First-principles data

[PBEsol ΔSCF on r²SCAN+rVV10 geometries] Ir(111) surface with a 1/4 ML (2×2) oxygen overlayer in fcc hollow sites, surface Ir atom (bonded to 9 Ir, and to O of the adsorbate; 1.2 Å below the adsorbate-free surface's top heavy atom) beside intact adsorbed MeOH, coverage 0.98 per nm²: binding energy E_b of the iridium 4f7/2 level with respect to the Fermi energy after calibration to one experimental line = 60.48 eV, Ir 4f7/2 CLS relative to the substrate component = -0.33 eV